{"formula": "low-density a-InGaZnO4 (ρ = 5.24 g/cm³)", "case": "O atom (bonded to 1 In and 2 Zn at 1.89 to 2.07 Å), defect-free, quenched sample 4", "xc": "HSE06 on r2SCAN geometries", "remark": "such values missed their lab check; a learned potential made the glass", "¹⁷O quadrupolar coupling constant C_Q [MHz]": 6.23}
{"formula": "amorphous In-Ga-Zn-O (In:Ga:Zn = 1:1:4)", "case": "O atom (bonded to 1 Ga and 3 Zn; 2.76 Å from the defect) at interstitial H (charge -1; as H on metal; nearest metals Zn at 1.7 Å, Zn at 1.8 Å, Zn at 2.4 Å, Zn at 2.6 Å and Zn at 2.6 Å)", "xc": "LAK on r2SCAN geometries", "remark": "such values missed their lab check; a learned potential made the glass; usually not the lowest form at this charge", "¹⁷O quadrupolar coupling constant C_Q [MHz]": 2.37}
{"formula": "amorphous form of In2O3", "case": "O atom (bonded to 3 In at 2.02 to 2.17 Å), defect-free, quenched sample 2", "xc": "LAK on r2SCAN geometries", "remark": "such values missed their lab check; a learned potential made the glass; the sign means little, as η is near 1", "¹⁷O quadrupolar coupling constant C_Q [MHz]": -3.86}
{"formula": "amorphous In-Ga-Zn-O (In:Ga:Zn = 1:1:2)", "case": "O atom (bonded to 2 In and 1 Zn; 2.93 Å from the defect) at interstitial H (charge -1; as a hydroxyl; nearest metals Ga at 2.3 Å, Zn at 2.4 Å, Zn at 2.5 Å, Zn at 2.5 Å and In at 3.1 Å)", "xc": "LAK on r2SCAN geometries", "remark": "such values missed their lab check; a learned potential made the glass; it may ionize in a larger cell; metals trap two of the electrons, and in HSE06 such forms are almost never as stable as charge +1", "¹⁷O quadrupolar coupling constant C_Q [MHz]": 5.41}
{"formula": "amorphous In-Ga oxide (In:Ga = 2:1)", "case": "O atom (bonded to 2 In and 1 Ga at 1.84 to 2.08 Å), defect-free, quenched sample 1", "xc": "r2SCAN", "remark": "such values missed their lab check; a learned potential made the glass", "¹⁷O quadrupolar coupling constant C_Q [MHz]": 5.51, "quadrupolar asymmetry": 0.58}
{"formula": "amorphous In-Ga-Zn-O (In:Ga:Zn = 1:3:6)", "case": "O atom (bonded to 1 Ga and 2 Zn at 1.83 to 1.96 Å), defect-free, quenched sample 2", "xc": "r2SCAN", "remark": "such values missed their lab check; a learned potential made the glass", "¹⁷O quadrupolar coupling constant C_Q [MHz]": 3.57, "quadrupolar asymmetry": 0.54}
{"formula": "amorphous In-Ga-Zn-O (In:Ga:Zn = 4:1:1)", "case": "O atom (bonded to 3 In and 1 Ga; to 2 In, 1 Ga and 1 Zn without the defect; 3.82 Å from the defect) at an O vacancy (charge 0; the missing O was bonded to 2 In and 1 Ga; nearest metals In at 1.6 Å, In at 1.8 Å, Ga at 2.8 Å, In at 3.2 Å and In at 3.9 Å)", "xc": "HSE06 on r2SCAN geometries", "remark": "such values missed their lab check; a learned potential made the glass; includes a lasting rearrangement of the glass", "¹⁷O quadrupolar coupling constant C_Q [MHz]": 2.67}
{"formula": "amorphous In-Ga-Zn oxide (In:Ga:Zn = 3:1:2)", "case": "O atom (bonded to 1 In, 1 Ga and 2 Zn at 1.84 to 2.48 Å), defect-free, quenched sample 4", "xc": "HSE06 on r2SCAN geometries", "remark": "such values missed their lab check; a learned potential made the glass", "¹⁷O quadrupolar coupling constant C_Q [MHz]": 4.36}
{"formula": "amorphous In-Ga-Zn-O (In:Ga:Zn = 2:1:2)", "case": "O atom (bonded to 1 In, 1 Ga and 2 Zn; 3.93 Å from the defect) at interstitial H (charge -1; as a hydroxyl; nearest metals Zn at 2.4 Å, In at 2.5 Å, Zn at 2.7 Å, Zn at 2.7 Å and In at 2.9 Å)", "xc": "LAK on r2SCAN geometries", "remark": "such values missed their lab check; a learned potential made the glass; metals trap two of the electrons, and in HSE06 such forms are almost never as stable as charge +1; includes a lasting rearrangement of the glass", "¹⁷O quadrupolar coupling constant C_Q [MHz]": 1.16}
{"formula": "amorphous In-Ga-Zn-O (In:Ga:Zn = 1:3:2)", "case": "O atom (bonded to 2 In and 1 Ga; 2.75 Å from the defect) at an O vacancy holding one H (charge -1; as H on metal; the missing O was bonded to 2 In and 1 Ga; nearest metals In at 1.4 Å, In at 1.8 Å, Ga at 2.3 Å, Zn at 3.4 Å and Zn at 3.4 Å)", "xc": "LAK on r2SCAN geometries", "remark": "such values missed their lab check; a learned potential made the glass; metals trap two of the electrons, and in HSE06 such forms are almost never as stable as charge +1", "¹⁷O quadrupolar coupling constant C_Q [MHz]": 3.27}